Computed values

RPBE//r2SCAN+rVV10 gives the etch step (*Si)2(*SiF)Si• + CCl4(g) → (*Si)2(*SiF)SiCl + CCl3(g) (the dangling bond taking Cl from CCl4) on mono-F-terminated Si(100)-(2×1) (one F bonded to each dimer atom) (cell area 1.18 nm²) (remark: not checked against measurements) an adsorption energy E_ads prior to reaction, with negative values for exothermic adsorption of 0.27 eV, an overall reaction energy, separated reactants to separated products of -1.19 eV, a reaction energy to the adsorbed products, referenced to the separated reactants, excluding desorption of -1.07 eV and a ΔE_des of the gaseous product of -0.12 eV.
scalar-relativistic PBE0 predicts that a pair of neutral Ca and Pb atoms in vacuum (b = 0 trajectory on the lowest electronic state found, as a function of relative translational energy) (remark: not checked against measurements) has a distance of closest approach at 300 eV of 0.894 angstrom, a distance of closest approach at 1000 eV of 0.646 angstrom and a distance of closest approach at 3000 eV of 0.454 angstrom.
optB88-vdW//rev-vdW-DF2 gives Co2B (space group I4/mcm) (remark: not checked against measurements) a formation enthalpy at 298 K including harmonic vibrational contributions of -0.208 eV/atom.
r2SCAN on r2SCAN+rVV10 geometries gives an O atom (bonded to O, and to Si of the surface; one of 2 alike) of intact adsorbed O3 on Si0.5Ge0.5(100)-(2×1), with one H on each dimer atom (coverage 0.82 per nm²) (remark: one random arrangement of the alloy; at best metastable, as a reacted form is lower; a bond of the surface opens) a Bader charge on O in the ground state of -0.81 e.
binary-encounter-Bethe (BEB) theory on Hartree-Fock orbitals with an ωB97M-V threshold gives gaseous RhF(NH2) (name: amidofluororhodium) (remark: not checked against measurements; its ionization threshold is unsure; Hartree-Fock's electronic state may differ from DFT's; a ground state's spin is unsure) a ⟨σ_ion v⟩ for Maxwellian electrons at kT_e = 2 eV of 1.5e-16 m³/s, a ⟨σ_ion v⟩ for Maxwellian electrons at kT_e = 3 eV of 1.3e-15 m³/s, a ⟨σ_ion v⟩ for Maxwellian electrons at kT_e = 5 eV of 8.7e-15 m³/s and a ⟨σ_ion v⟩ for Maxwellian electrons at kT_e = 10 eV of 4.8e-14 m³/s.
HSE06 gives polar orthorhombic (Pca21) ZrO2 with Cd on 3.12% of the cation sites and compensating vacancies on 1.56% of the O sites (stress-free, one quasi-random Zr31CdO63 cell, single domain, axis 1 the long one and 3 along the polarization as counted from fluorite) (remark: not checked against measurements) an elastic stiffness constant C11 of 340 GPa, an elastic stiffness constant C22 of 386 GPa, an elastic stiffness constant C33 of 387 GPa, an elastic stiffness constant C23 of 129 GPa, an elastic stiffness constant C13 of 103 GPa and an elastic stiffness constant C12 of 133 GPa.
HSE06 predicts that C on O's site in α-Al2O3 (space group R-3c) (charge 0, spin 1, about C2 symmetry, nucleus: O with 4 Al at 1.85 to 1.98 Å, 2.8 Å from the atom with the most spin, mean of 2 alike) has a ¹⁷O isotropic hyperfine coupling constant of -7.07 MHz, an electron–nuclear dipolar coupling constant T for ¹⁷O (A∥ = A_iso + 2T) of -2.93 MHz, a quadrupolar coupling constant χ of oxygen-17 of 2.38 MHz, a η_Q of 0.40, a net spin within the atom's Voronoi cell of 0.033 electrons and a l = 0 projected spin population in the atom's PAW sphere of 0.002 electrons.
ωB97M-V//ωB97X-D3(BJ) gives the gas-phase electron-impact dissociative ionization GeH2F2 + e⁻ → H⁺ + GeHF2 + 2e⁻ (remark: not checked against measurements) a thermochemical reaction threshold ΔE(0 K) of 16.94 eV.